diffusion of the pair of substitutional Ti and a vacancy on Si sites along the (011) twin boundary in MnP-type NiSi | DFT-r2SCAN (remark: not checked against measurements) | segregation energy from the same defect in bulk NiSi (negative if bound): -0.37 eV